Computed values

HSE06 run on α-CsSO2F in Pnma finished: calculated bandgap energy = 6.2 eV
r2SCAN+rVV10 run on RuMoNb₃ in #63 finished: shear modulus = 100.8 GPa, tensile modulus = 264 GPa